{"compound": "Ti2Ir5AlB2", "space_group": "No. 127", "method": "r²SCAN", "mean Bader charge (Ti) [e]": 1.61, "mean Bader charge (Ir) [e]": -1.13, "mean Bader charge (Al) [e]": 2.22, "mean Bader charge (B) [e]": 0.10}